Simulation summary

According to PBE+D3(BJ), the (101̄0) facet of AlN (5.4 Å thick film) (remark: doubtful: it includes the strain energy of another functional's geometry) has a surface energy per unit area of 2.52 J/m².